compound & case & theory & remark & result \\
\hline
near-interface O vacancy with 2 N substituting for 2 adjacent O in model 2 of a-SiO2 on a-InGaZnO4 & 0.5 angstroms inside the InGaZnO4 (amorphous) from interface 2 & HSE06 hybrid DFT & one site in one model; the defect moves or rebonds away from this site & net spin moment (charge state +4) 0.00 μB \\
gas-phase reaction WCl4(NH2)2 → WCl4(NH2) + NH2 & - & PBE0-D3(BJ) & not checked against measurements & bond dissociation enthalpy at 298 K 203.7 kJ/mol; reaction entropy at 298 K and 1 bar 180 J/(mol K) \\
(2×1) Si(100) with F on every dimer atom, one each & etch step (*Si)2(*SiF)Si• + SF6(g) → (*Si)2(*SiF)SiF + SF5(g) (the dangling bond taking F from SF6), surface area of 1.18 nm² per cell & HSE06-D3(BJ)//r2SCAN+rVV10 with a CCSD(T) cluster correction & this method missed its lab check on barriers; its electronic state is in doubt; semilocal DFT tends to lower or remove radicals' barriers & reverse barrier (from the adsorbed products) 2.17 eV \\
Nb at the coincidence interface of Mo(110) with Ti-terminated TiN(111) & one solute atom per 0.98 nm², matched at 14:13 surface cells, rotated by 0.8°, TiN strained by 0.2% and -2.7% & r2SCAN meta-GGA & not checked against measurements; an idealized interface, with no sites tried inside the TiN & free-surface segregation energy from a substitutional site in bulk Mo (negative if bound) (solute on the TiN fracture surface) 1.69 eV \\